DFT results

Task: estimate the PBEsol, with HSE06's band energies result for CdRb2SnTe4 (space group I-42m, tetragonal).
Answer: acoustic phonon contribution to electron resistivity (to the nearest 5%) 10 %, electron momentum scattering time 18 fs, mobility of electrons along the most favourable axis, calculated with full matrix elements 85 cm² V⁻¹ s⁻¹, magnitude of the Seebeck coefficient at an electron concentration of 10¹⁸ cm⁻³ in that model 370 μV K⁻¹, electron density-of-states effective mass (HSE06) 0.38 m0 and electron mobility perpendicular to the c axis in a tetragonal, trigonal or hexagonal crystal 79 cm² V⁻¹ s⁻¹